[DFT-PBE] Cr3S4-type FeTi2S4 [C2/m], (001) surface, 15.8 Å film: E_surf = 0.35 J/m^2
[DFT-PBE] VGeSi [F222], (110) surface, 4.1 Å film: E_surf = 1.50 J/m^2
[r²SCAN+D3(BJ)-ATM] wurtzite indium(III) phosphide [P63mc, No. 186], (11-20)-oriented surface, 8.4 Å film: E_surf = 0.74 J/m^2; vs experimental value: InP (F-43m): surface energy 0.86 J/m² ((110) face, fracture surface energy)
[DFT-PBEsol] TiMoCo2Si2 [Pmc21], (010) surface, 6.9 Å film: E_surf = 3.09 J/m^2